Simulation summary

Compound & Space group & Case & Functional & Remark & Result \\
\hline
CuPt2TiO7 & P2/m & - & r²SCAN+U & - & magnetization M 0.00 μB/atom \\
monoclinic CuTa$_{3}$O$_{8}$ & P2$_{1}$/c & - & r²SCANh & - & atomic volume 11.6 A^3/atom \\
monoclinic Li$_{5}$Cu$_{3}$Hf$_{2}$Ti$_{2}$O$_{12}$ & C2 & gap: HSE06, wavelength: 589, thickness: 500 & r²SCAN with independent particles and HSE06's gap, at 589 nm & - & index of refraction at λ = 589 nm (if hν is below the direct bandgap) 2.25; Δn at 589 nm (for hν < direct E$_{g}$) 0.147 \\
orthorhombic CaGaB$_{2}$O$_{5}$(OH) & Pna2$_{1}$ & - & r²SCAN & - & magnetization M 0.00 μB/atom \\
monoclinic Sc$_{2}$HfAu$_{3}$ & P2$_{1}$/m & - & r²SCAN & - & bulk modulus 122 GPa \\
LiMg3HgAuAl2O8 & P2/m & - & r²SCAN with independent particles and HSE06's gap & - & polarization-dependent absorption edge shift 1.69 eV; electronic contribution to the relative permittivity at the independent-particle level 5.14; theoretical maximum solar cell efficiency for a film 500 nm thick 22.3 %; α at λ = 589 nm 1.20 per μm \\
monoclinic Li$_{5}$Mg$_{5}$Ga$_{2}$ & C2/m & - & r²SCAN & - & density 2.19 g/cc; energy relative to competing phases 46 meV/atom; crystal binding energy relative to isolated atoms 1.98 eV atom⁻¹; DOS at the Fermi level 0.27 per eV per atom \\
Cu2SCl & Pmn21 & - & r²SCAN & - & smallest eigenvalue of the plasma frequency tensor 2.03 eV; intermediate-to-maximum principal plasma frequency ratio 0.64; flat-surface solar absorptance 63 %; visible light transmission (VLT) at 200 nm film thickness 8 %; LSPR quality factor −ε′/ε″ (λ = 555 nm) 0.00; reflectance at 555 nm 7 % \\
ZnGa2O4 & R-3 & - & r²SCAN & - & magnetization M 0.00 μB/atom \\
monoclinic La$_{5}$W$_{2}$O$_{12}$ & C2/m & - & r²SCAN+U & - & bulk modulus 150 GPa \\
trigonal erbium oxyselenide & P$\bar{3}$m1 & - & HSE & 4f levels left out & calculated VBM–CBM gap 3.13 eV \\
cubic yttrium zirconate & Fd$\bar{3}$m & - & r²SCAN with the gap of HSE06, with independent particles & - & largest principal static electronic refractive index n(0) 2.01; oscillator energy in the single-oscillator model of refractive index dispersion 9.9 eV \\
cubic Ir$_{3}$InB & Pm$\bar{3}$m & - & r²SCAN & - & density 16.44 g/cc; energy relative to competing phases 106 meV/atom; crystal binding energy relative to isolated atoms 6.12 eV atom⁻¹; DOS at the Fermi level 0.44 per eV per atom \\
tetragonal Tb$_{2}$CrTaO$_{7}$ & P4$_{1}$22 & - & r²SCAN+U & 4f moments left out; the magnetic order is undecided & magnetization M 0.27 μB/atom \\
cubic caesium auride & Fm$\bar{3}$m & - & r²SCAN & - & bulk modulus 10 GPa \\
cubic Rh$_{2}$Zr$_{2}$O$_{7}$ & Fd$\bar{3}$m & (110) slab & r²SCAN & may be polar & surface energy σ 1.61 J/m2 \\